At the r2SCAN+rVV10 level, the (110) surface of NaCuAl2Te4 in I-4 shows a surface formation energy of 0.4 J/m^2.
At the r2SCAN level, the (510) surface of Pb3Hf2O10 in Pbcn shows a surface formation energy of 1.2 J/m^2.
According to r2SCAN+U+rVV10, VCrO5 (1 1 0) in P2_1/m has a surface formation energy of 0.5 J/m^2.
According to r2SCAN, pyrochlore bismuth platinate (1 1 0) (remark: may be polar) has a surface formation energy of 1.0 J/m^2.
According to PBEsol, Ta4CN3 (10-11) in P6_3/mmc has a surface formation energy of 3.0 J/m^2.
According to r2SCAN, TaMgAs2 (10-11) in P6_3/mmc has a surface formation energy of 1.1 J/m^2.
According to r2SCAN, Zn6PtRu2 (0 0 1) in I4/mmm has a surface formation energy of 0.9 J/m^2.
At the r2SCAN+rVV10 level, In3MgAs3Te (02-21) in R3m (remark: may be polar) shows a surface formation energy of 0.8 J/m^2.